interstitial-type B defect near the boundary of a SiO2 layer on Si3N4, 1.1 Å into the amorphous Si3N4 from interface 2, bonded to 1 N + 2 O at charge +3, bonded to 1 N + 1 O + 1 Si at charge -1
functional: HISS
remark: one site in one model; includes a wider rearrangement of the stack; not converged with the cell's size; the same calculation in HSE06 missed its lab check
+1/-1 CTL referenced to the VBM of amorphous Si3N4: 2.58 eV